DFT results

compound & symmetry & method & N(E) within ~0.2 eV of EF [states/eV per atom] & Voigt–Reuss–Hill shear modulus [GPa] & Hill Young's modulus EH [GPa] & C11 [GPa] & C12 [GPa] & C44 [GPa] \\
\hline
V3SnN & Pm-3m, #221 & HSE06 & 0.611 & 96.39 & 253.1 & 392.3 & 142.3 & 80.95 \\